Crystal & Case & Method & Remark & Hf 4f7/2 core-level binding energy (CLBE, from the surface's pre-adsorption vacuum level, aligned to one measured peak) [eV] \\
\hline
hydroxylated monoclinic HfO2(-111), with 2.3 terminal OH and 2.3 bridging OH per nm² & surface Hf atom (bonded to 6 O, and to O of the adsorbate; 1.5 Å below the adsorbate-free surface's top heavy atom) beside the adsorbed product of the step O-H* + O-MoO2Cl* → (O)2MoO2* + HCl (earlier: MoO2Cl2 binds at O-H and loses Cl as HCl), coverage 0.76 per nm² & PBEsol ΔSCF on r²SCAN+rVV10 geometries & its lab check passed, but had no case like this; its calibration, in a metal, may not carry over; the product may have lower forms; less sure for a transition metal in a compound & 21.05 \\